Simulation summary

- Ir7Pt (space group Cmmm), neutral platinum vacancy, supercell size: 32 atoms, chemical potential limit: Ir-rich: DFT (PBEsol) formation energy 1.8 eV